DFT results

Formula	System	Theory	Remark	Result
bare Al(111)	ordered monolayer of the phosphonic acid C4H11O3P (R-PO(OH)2 → RPO3* + H2, R = butyl)	rev-vdW-DF2	this kind of calculation missed its lab check; at one density or more, the molecules pull a cation off the surface, and may etch it	grafting density σ with minimum energy per molecule (σ = 3.63, 4.15 or 4.84) 4.84 molecules/nm²
adsorbate-free wurtzite-structure ZnO(10-10)	ordered monolayer of the carboxylic acid C12H25NO2 (R-COOH → RCOO* + H*, R = 11-aminoundecyl, H* on a surface anion)	BEEF-vdW on rev-vdW-DF2 geometries	this kind of calculation missed its lab check	grafting density σ with minimum energy per molecule (σ = 2.98, 3.98 or 4.47) 2.98 molecules/nm²
pristine Pt(111)	ordered monolayer of the phosphonic acid C2H7O3P (R-PO(OH)2 → RPO3H* + ½ H2, R = ethyl)	r2SCAN+rVV10 on rev-vdW-DF2 geometries	this kind of calculation missed its lab check; at one density or more, includes a rearrangement of the surface	grafting density σ with minimum energy per molecule (σ = 3.75, 4.28 or 5) 3.75 molecules/nm²
bare W(110)	ordered monolayer of the sulfonic acid C18H38O3S (R-SO3H → RSO3* + ½ H2, R = octadecyl)	optB88-vdW on rev-vdW-DF2 geometries	this kind of calculation missed its lab check	grafting density σ with minimum energy per molecule (σ = 3.54, 4.04 or 4.72) 4.72 molecules/nm²
bare Ru(10-10)	ordered monolayer of the phosphonic acid C12H27O3P (R-PO(OH)2 → RPO3H* + ½ H2, R = dodecyl)	rev-vdW-DF2	this kind of calculation missed its lab check	packing density with the lower energy per molecule (3.49 vs. 4.36) 4.36 molecules/nm²
bare GaN(10-10)	ordered monolayer of the thiol C12H23F3S (R-SH → RS* + H*, R = 12,12,12-trifluorododecyl, H* on a surface anion)	BEEF-vdW on rev-vdW-DF2 geometries	this kind of calculation missed its lab check	grafting density σ with minimum energy per molecule (σ = 2.43, 3.04 or 4.06) 2.43 molecules/nm²
bare RuO2(110)	ordered monolayer of the carboxylic acid C5H10O2 (R-COOH → RCOO* + H*, R = butyl, H* on a surface anion)	BEEF-vdW on rev-vdW-DF2 geometries	this kind of calculation missed its lab check; r2SCAN+rVV10's magnetism here may be an artefact; at one density or more, not every molecule is bonded to the surface; at one density or more, protons moved, so the layer isn't quite the equation's product; at one density or more, without spin, though the layer may be magnetic	grafting density σ with minimum energy per molecule (σ = 2.55, 3.4 or 5.1) 2.55 molecules/nm²
unmodified RuAl (110) surface	ordered monolayer of the alkyne C8H6 (R-C≡CH → RCC* + ½ H2, R = phenyl)	BEEF-vdW on rev-vdW-DF2 geometries	this kind of calculation missed its lab check; r2SCAN+rVV10's magnetism here may be an artefact	packing density with the lower energy per molecule (3.19 vs. 3.99) 3.99 molecules/nm²
bare tetragonal SrTiO3(001), TiO2-ended	ordered monolayer of the alcohol C4H10O (R-OH → RO* + H*, R = butyl, H* on a surface anion)	r2SCAN+rVV10 on rev-vdW-DF2 geometries	this kind of calculation missed its lab check; at one density or more, protons moved, so the layer isn't quite the equation's product	packing density with the lower energy per molecule (3.3 vs. 4.95) 3.30 molecules/nm²